Computed values

DFT (PBEsol) run on hexagonal tungsten carbide (#187), chlorine replacing carbon, 1 in 18 finished: substitutional energy = 3.33 eV
SevenNet-0+D3(BJ) (machine-learned potential) run on WMoS2Te2 (#156), bismuth replacing tellurium (site 1 of 4), 1 in 12 finished: substitutional energy = 0.76 eV
PBE+D3(BJ) run on 2H-LaBr2 (P63/mmc), Sr substituting for La, 1 in 8 finished: substitutional energy = -0.41 eV
PET-OMat-S (machine-learned potential) run on WMoSe4 (P-6m2), Cr substituting for W, 1 in 4 (remark: doubtful: it includes the strain energy of another functional's geometry) finished: substitutional energy = 0.27 eV
r2SCAN meta-GGA run on indium aluminum antimonide InAl4Sb5 (#8), germanium replacing antimony (site 2 of 5), 1 in 15 (remark: doubtful) finished: substitutional energy = 0.99 eV
MACE-MPA-0 (machine-learned potential) run on cadmium zinc oxide CdZn3O4 (#156), lithium replacing zinc (site 2 of 3), 1 in 12 finished: substitutional energy = -0.32 eV
DFT-LDA run on Mo2STe3 (P3m1), Bi substituting for Te (site 3 of 3), 1 in 12 finished: substitutional energy = 0.94 eV
PET-MAD-S 1.6 (machine-learned potential) run on Hg2Zn4Se3Te3 (P3m1), Bi substituting for Te (site 2 of 3), 1 in 9 finished: substitutional energy = 1.72 eV
r2SCAN+SOC run on zinc sulfide (ZnS) (#8), phosphorus replacing sulfur (site 4 of 5), 1 in 15 (remark: doubtful: it includes the strain energy of another functional's geometry) finished: substitutional energy = 2.65 eV
DFT (PBE) run on MgSb2O6 (P42/mnm), F substituting for O (site 1 of 2), 1 in 24 (remark: doubtful: it includes the strain energy of another functional's geometry) finished: substitutional energy = -0.83 eV
r2SCAN meta-GGA run on cadmium mercury sulfide Cd5HgS6 (#156), arsenic replacing sulfur (site 1 of 6), 1 in 18 finished: substitutional energy = 2.59 eV
SevenNet-0 (machine-learned potential) run on zirconium tantalum carbide ZrTa2C3 (#164), scandium replacing zirconium, 1 in 4 finished: substitutional energy = -0.01 eV